Computed values

Al2Co3Ta (space group No. 123) | HSE12s | atomic volume: 11.9 Å3/atom
PdSSe (space group No. 198) | MACE-MPA-0 (machine-learned potential) | atomic volume: 19.0 Å3/atom